## bare TiN(100), surface Ti atom (bonded to 5 N, and to Cl of the adsorbate; level with the adsorbate-free surface's top heavy atom) beside reacted SiMe3Cl (split into C3H9Si (on N and Ti) and Cl (on Ti)), coverage 0.86 per nm²
RPBE ΔSCF on r²SCAN+rVV10 geometries results
remark: its lab check passed, but had no case like this; its calibration, in a metal, may not carry over; other products may be lower
EB(Ti 2p3/2) (EF = 0, calibrated to one experimental line): 455.10 eV

## pristine α-Al2O3(0001), I atom (bonded to Hf, and to Al of the surface; one of 3 alike) of intact adsorbed HfI4, adsorbed at a surface density of 0.73 × 10¹⁴ per cm²
r²SCAN on r²SCAN+rVV10 geometries results
remark: at best metastable, as a reacted form is lower
ground-state q_Bader(I): -0.64 e
net Bader charge of the core-ionized iodine atom, core-hole charge included: 0.04 e
increase in the adsorbate's Bader electron population with the core hole (an overestimate of the charge transfer): 0.19
range of initial-state I 3d5/2 core-level shifts among like atoms (max − min): 0.36 eV